First-principles data

[CCSD(T)//ωB97X-D3(BJ)] dissociative attachment process e + NbO(OH) → O + Nb(OH)⁻ in the gas phase (remark: not checked against measurements; some of this molecule's thresholds have a large triples correction): thermochemical threshold at 0 K = 6.76 eV
[ωB97M(2)//PBE0-D3(BJ)] gas-phase reaction CH2F2 → CHF2 + H: bond dissociation enthalpy at 298 K = 423.9 kJ/mol
[r2SCAN] amorphous In-Zn-O with In:Zn = 1:3, O atom (bonded to 2 In and 1 Zn; to 2 In and 2 Zn without the defect; 2.22 Å from the defect) at an O vacancy (charge +2; the missing O was bonded to 3 In and 1 Zn; nearest metals In at 2.0 Å, In at 2.2 Å, In at 2.6 Å, Zn at 2.8 Å and Zn at 2.9 Å) (remark: such values missed their lab check; a learned potential made the glass; includes a lasting rearrangement of the glass): ¹⁷O QCC (C_Q) = 2.67 MHz, quadrupolar asymmetry parameter η_Q = 0.87
[HSE06 on r²SCAN geometries] amorphous In2O3, O atom (bonded to 3 In; 3.03 Å from the defect) at an O vacancy (charge +2; the missing O was bonded to 3 In; nearest metals In at 2.2 Å, In at 2.4 Å, In at 2.6 Å, In at 3.2 Å and In at 3.6 Å) (remark: such values missed their lab check; a learned potential made the glass): ¹⁷O QCC (C_Q) = 5.91 MHz
[transition-state theory on rev-vdW-DF2//r²SCAN+rVV10] bare ruthenium(0001), reaction [C3H9OSi]* + Hf(NMe2)4 → NMe2* + [C3H9OSi]Hf(NMe2)3* (Hf(NMe2)4 = tetrakis(dimethylamido)hafnium) at a full inhibitor layer of methoxytrimethylsilane (bound by SiMe3(OMe) → SiC4H11O* + ½ H2; 2.5 per nm²), lateral cell area 1.57 nm², under 10 Pa of gas (remark: not checked against measurements; from a constrained structure, not a true saddle; with estimated vibrations): decadic logarithm of the rate coefficient in s⁻¹ for reaction out of the adsorbed state at 250 °C = -3.5
[LDA on r²SCAN+rVV10 geometries] free-standing (110) film of 10 cation layers cut from zinc blende (F-43m) AlN, indexed using lattice parameters 4.4, 4.4 and 4.4 Å, 2×2 simulation cell, 3 H2O per 54 Å² added to each of the two surfaces (remark: not checked against measurements; sensitive to the arrangement of H): unsigned vacuum potential jump ΔV_vac between opposite faces = 0.00 eV
[r²SCAN+rVV10//rev-vdW-DF2] reaction Ti(N(CH3)2)2(NH)* + H* → Ti(N(CH3)2)(NH)* + HN(CH3)2* on N/Ti-terminated TiN(100) (remark: the same calculation in rev-vdW-DF2 missed its lab check; the saddle is only one stage's, and another may be higher; DFT didn't follow the whole path): activation energy E_a (reference: reactants adsorbed separately) = 1.66 eV
[r²SCAN+rVV10//rev-vdW-DF2] reaction I2* → 2 I* on Si-terminated TaSi2(10-12) (remark: the same calculation in rev-vdW-DF2 missed its lab check; the saddle is mainly another motion than the bond's breaking): activation barrier relative to the adsorbed reactant = 0.05 eV, E_TS relative to the gas-phase reactant = -0.68 eV